1. MgScAl₆ (No. 123), +0.5% biaxial strain parallel to (001): revTPSS calculated energy band gap 0.00 eV
2. TiFeIrZn (No. 216), parallel spin alignment: HSE calculated energy band gap 0.00 eV
3. ordered Cs₀.₅Rb₀.₅BrF₂ (No. 166): r²SCAN reciprocal of the direction-averaged inverse hole effective mass 2.385 m0, VRH shear modulus G 8.50 GPa, polycrystalline Young's modulus (Hill) 22.43 GPa, elastic stiffness constant C11 26.36 GPa, elastic stiffness constant C12 14.08 GPa
4. MnB₂GeO₆ (No. 148), NSP calculation: r²SCAN+rVV10 average volume per atom 8.3 Å3/atom